First-principles data

Q: What does RPBE give for a single Al adatom on Mo(110) with both in-plane lattice constants reduced by 1.5% (remark: not checked against measurements)?
A: The hopping barrier along the easiest diffusion direction is 0.440 eV.